AgBeSb (space group P6₃mc); DFT (PBEsol); average DOS within approximately ±0.2 eV of the Fermi level: 0.104 states/eV per atom; Hill shear modulus: 23.15 GPa; modulus of elasticity (Hill average): 61.38 GPa; second-order elastic constant C11: 100.8 GPa; second-order elastic constant C12: 55.22 GPa; second-order elastic constant C13: 29.03 GPa
V₄Ni₄SnSi₃ (space group P4̄3m); DFT-LDA; net spin moment: 0.30 Bohr magnetons per atom